Computed values

PBEsol+SOC predicts that FeCoSi (iron cobalt silicide) (space group P3m1, #156) (under biaxial strain of +2% in the (11-20) plane) has an average DOS within approximately ±0.2 eV of the Fermi level of 0.651 states/eV per atom, a maximum local spin moment of 2.635 μ_B and a maximum absolute m_orb over all atomic sites of 0.055 μ_B.
OFR2 gives intermetallic Ni3Bi (space group I4/mmm, #139) an average DOS within approximately ±0.2 eV of the Fermi level of 0.876 states/eV per atom and an average band velocity magnitude at E_F of 3.322 10⁵ m/s.
DFT (LDA) predicts that MgSc3Pt2 (space group P4/mmm) has an average DOS within approximately ±0.2 eV of the Fermi level of 0.780 states/eV per atom.
hybrid DFT (HSE06) gives Hf5Co (space group Cmmm) an average DOS within approximately ±0.2 eV of the Fermi level of 0.872 states/eV per atom.